Simulation summary

Within DFT-r2SCAN, Sn solute atom in the Σ9 (221)/[1-10] symmetric tilt GB of face-centred cubic Rh (solute swapped for a Rh atom 3.6 Å from the plane of the boundary, one per 0.87 nm² of boundary area) (remark: this method missed its lab check) is found to have an E_seg relative to a substitutional site in bulk Rh (negative if bound) of -0.14 eV.